Calculations on Ge1 O6 Y2 Zn1 [No. 146] with HISS+SOC yield a lowest ω$_{opt}$(Γ) (< 0 if imaginary) of 156.2 cm-1.
With DFT (r2SCAN), we obtain for Ag2 O4 Si1 Zn1 [No. 7] a lowest ω$_{opt}$(Γ) (< 0 if imaginary) of 40.14 cm-1.
With DFT-LDA, we obtain for Cu1 S3 Sn1 [No. 148] (remark: doubtful: it relaxed to a cell whose proportions differ from the given one's by over 8%) a lowest ω$_{opt}$(Γ) (< 0 if imaginary) of 36.43 cm-1.
With PET-OMAD-S (machine-learned potential), we obtain for delafossite LaCuO$_2$ ((0001) in-plane biaxial strain of +1.2%) a lowest ω$_{opt}$(Γ) (< 0 if imaginary) of 81.44 cm-1.
With DFT (PBEsol), we obtain for VBiTe [Pmn21] (remark: not the ground state) a lowest ω$_{opt}$(Γ) (< 0 if imaginary) of 47.46 cm-1.
Calculations on F3 Mo1 O3 Rb3 [No. 146] with CHGNet 0.3.0+D3(BJ) (machine-learned potential) yield a lowest ω$_{opt}$(Γ) (< 0 if imaginary) of 38.61 cm-1.
With hybrid DFT (HSE06), we obtain for Ca4 Zn1 [No. 87] (lattice parameters set to Sr$_4$Zn values) a lowest ω$_{opt}$(Γ) (< 0 if imaginary) of 57.92 cm-1.
With DFT (r2SCAN), we obtain for Nb1 Ni1 O6 V1 [No. 1] a lowest ω$_{opt}$(Γ) (< 0 if imaginary) of 61.80 cm-1.
With r2SCAN+D3(BJ), we obtain for Br1 C3 N1 [No. 11] (at 1 gigapascals) a lowest ω$_{opt}$(Γ) (< 0 if imaginary) of 48.30 cm-1.
Calculations on In3 Pd3 Pt3 Sc2 Zr1 [No. 44] ((100) in-plane biaxial strain of -2%) with DFT (PBEsol) yield a lowest ω$_{opt}$(Γ) (< 0 if imaginary) of -27.37 cm-1.
Calculations on As1 Ta1 Y1 [No. 139] with optB88-vdW yield a lowest ω$_{opt}$(Γ) (< 0 if imaginary) of 110.6 cm-1.
Calculations on B1 In1 N1 P1 [No. 160] (at 15 gigapascals) with DFT (PBEsol) yield a lowest ω$_{opt}$(Γ) (< 0 if imaginary) of 129.6 cm-1, a mean κ$_{lat}$ (T = 300 K) of 95.55 W/m·K, a κ$_L$ perpendicular to c at room temperature of 114.0 W/m·K, a lattice thermal conductivity κ$_L$ along c at room temperature of 58.74 W/m·K and a directionally averaged lattice thermal conductivity at room temperature without isotope scattering of 97.84 W/m·K.